compound, system, theory, remark, result
amorphous In-Zn oxide (In:Zn = 1:5), "Zn atom (bonded to 6 O; to 5 O without the defect; 2.76 Å from the defect) at interstitial H (charge -1; as a hydroxyl; nearest metals Zn at 2.4 Å, Zn at 2.5 Å, Zn at 2.7 Å, Zn at 2.8 Å and Zn at 2.8 Å)", r²SCAN, "such values missed their lab check; a learned potential made the glass; it may ionize in a larger cell; metals trap two of the electrons, and in HSE06 such forms are almost never as stable as charge +1", quadrupole coupling C_Q of ⁶⁷Zn -6.8 MHz; field-gradient asymmetry η 0.53
amorphous ternary oxide containing gallium and zinc in a mole ratio of 1 to 5, "Zn atom (bonded to 4 O; to 5 O without the defect; 3.65 Å from the defect) at an O vacancy holding two H (charge 0; as two H on metals; the missing O was bonded to 1 Ga and 3 Zn; nearest metals Ga at 1.8 Å, Zn at 2.0 Å, Zn at 2.7 Å, Zn at 2.8 Å and Zn at 3.1 Å)", HSE06 on r2SCAN geometries, such values missed their lab check; a learned potential made the glass, quadrupole coupling C_Q of ⁶⁷Zn 13.1 MHz
amorphous ternary oxide containing gallium and zinc in a mole ratio of 1 to 1, "Zn atom (bonded to 4 O; 3.58 Å from the defect) at an O vacancy holding two H (charge 0; as two H on metals; the missing O was bonded to 2 Ga and 1 Zn; nearest metals Ga at 1.7 Å, Ga at 2.9 Å, Ga at 3.1 Å, Zn at 3.6 Å and Ga at 3.7 Å)", LAK on r2SCAN geometries, such values missed their lab check; a learned potential made the glass; includes a lasting rearrangement of the glass, quadrupole coupling C_Q of ⁶⁷Zn 11.2 MHz
amorphous ternary oxide containing indium and zinc in a mole ratio of 1 to 1, "Zn atom (with a share of the trapped electrons; neighbours O at 1.93, 2.03 and 2.15 Å; nearest metal In at 2.60 Å; 1.76 Å from the defect) at an O vacancy (charge 0; the missing O was bonded to 1 In and 2 Zn; nearest metals In at 1.2 Å, Zn at 1.8 Å, Zn at 1.8 Å, In at 3.4 Å and Zn at 3.5 Å)", HSE06 on r2SCAN geometries, such values missed their lab check; a learned potential made the glass, quadrupole coupling C_Q of ⁶⁷Zn -22.2 MHz; field-gradient asymmetry η 0.77
amorphous ternary oxide containing gallium and zinc in a mole ratio of 1 to 2, "Zn atom (bonded to 4 O; 2.59 Å from the defect) at interstitial H (charge -1; as H on metal; nearest metals Zn at 1.7 Å, Zn at 1.7 Å, Zn at 2.6 Å, Ga at 2.7 Å and Zn at 2.7 Å)", LAK on r2SCAN geometries, "such values missed their lab check; a learned potential made the glass; usually not the lowest form at this charge; the sign means little, as η is near 1", quadrupole coupling C_Q of ⁶⁷Zn -23.4 MHz
amorphous ternary oxide containing indium and zinc in a mole ratio of 1 to 2, "Zn atom (bonded to 4 O; 3.25 Å from the defect) at an O vacancy (charge 0; the missing O was bonded to 2 In and 2 Zn; nearest metals Zn at 1.7 Å, In at 2.1 Å, In at 2.1 Å, Zn at 2.7 Å and Zn at 3.3 Å)", HSE06 on r2SCAN geometries, such values missed their lab check; a learned potential made the glass; it may ionize in a larger cell, quadrupole coupling C_Q of ⁶⁷Zn 24.7 MHz
amorphous indium gallium zinc oxide with an atomic ratio of In:Ga:Zn = 2:1:3, "Zn atom (bonded to 5 O; 3.33 Å from the defect) at an O vacancy (charge 0; the missing O was bonded to 1 In, 1 Ga and 2 Zn; nearest metals Zn at 1.6 Å, Zn at 1.6 Å, In at 2.0 Å, Ga at 2.3 Å and Zn at 3.3 Å)", LAK on r2SCAN geometries, such values missed their lab check; a learned potential made the glass, quadrupole coupling C_Q of ⁶⁷Zn 16.0 MHz
amorphous indium gallium zinc oxide with an atomic ratio of In:Ga:Zn = 1:4:1, "Zn atom (bonded to 5 O; 2.54 Å from the defect) at interstitial H (charge +1; as a hydroxyl; nearest metals Zn at 2.5 Å, Ga at 2.6 Å, In at 2.6 Å, Ga at 2.8 Å and Ga at 2.8 Å)", r²SCAN, such values missed their lab check; a learned potential made the glass; includes a lasting rearrangement of the glass, quadrupole coupling C_Q of ⁶⁷Zn 15.2 MHz; field-gradient asymmetry η 0.12
amorphous In-Ga-Zn oxide (In:Ga:Zn = 1:3:6), "Zn atom (bonded to 3 O; 3.03 Å from the defect) at an O vacancy holding two H (charge +2; as one H on metal and a hydroxyl; the missing O was bonded to 2 Ga and 1 Zn; nearest metals Ga at 1.8 Å, Ga at 1.9 Å, Zn at 2.6 Å, Zn at 3.2 Å and Ga at 3.4 Å)", HSE06 on r2SCAN geometries, such values missed their lab check; a learned potential made the glass, quadrupole coupling C_Q of ⁶⁷Zn 53.8 MHz
a-InGaZnO4 model prepared by cooling at 3 K/ps, "Zn atom (neighbours O at 2.02, 2.04, 2.14 and 2.38 Å; H at 1.65 Å; nearest metal Ga at 2.82 Å; 1.65 Å from the defect) at an O vacancy with one H 2.3 Å away (charge -1; as H on metal; the missing O was bonded to 2 In and 1 Ga; the metals nearest to the vacant site are Ga at 1.4 Å, In at 1.8 Å, In at 2.2 Å, Ga at 3.3 Å and Zn at 3.5 Å)", LAK on r2SCAN geometries, "such values missed their lab check; a learned potential made the glass; metals trap two of the electrons, and in HSE06 such forms are almost never as stable as charge +1; the sign means little, as η is near 1", quadrupole coupling C_Q of ⁶⁷Zn -18.0 MHz; field-gradient asymmetry η 0.94
amorphous indium gallium zinc oxide with an atomic ratio of In:Ga:Zn = 1:2:1, "Zn atom (bonded to 4 O; 3.14 Å from the defect) at interstitial H (charge -1; as H on metal; nearest metals In at 1.7 Å, Ga at 1.8 Å, Ga at 2.5 Å, Zn at 3.1 Å and Ga at 3.4 Å)", LAK on r2SCAN geometries, "such values missed their lab check; a learned potential made the glass; usually not the lowest form at this charge; includes a lasting rearrangement of the glass; the sign means little, as η is near 1", quadrupole coupling C_Q of ⁶⁷Zn 13.7 MHz
amorphous indium gallium zinc oxide with an atomic ratio of In:Ga:Zn = 1:1:4, "Zn atom (bonded to 4 O; 3.92 Å from the defect) at an O vacancy (charge 0; the missing O was bonded to 3 Zn; nearest metals Zn at 1.6 Å, Zn at 1.7 Å, Zn at 2.1 Å, Zn at 3.0 Å and Zn at 3.0 Å)", LAK on r2SCAN geometries, such values missed their lab check; a learned potential made the glass, quadrupole coupling C_Q of ⁶⁷Zn -13.1 MHz